Computed values

* clean C54-TiSi2(001), surface Ti atom (bonded to 8 Si, and to Cl of the adsorbate; 0.1 Å above the adsorbate-free surface's top heavy atom) beside intact adsorbed AlMe2Cl, 0.64 nm⁻² coverage: r2SCAN+rVV10 (remark: the thin slab distorts; the surface is metastable, as it has a lower form; at best metastable, as a reacted form is lower) smallest bonded Ti–Si distance 2.58 Å, distance from Ti to its farthest bonded Si neighbor 2.92 Å, Ti(surface)-Cl(adsorbate) bond distance 2.53 Å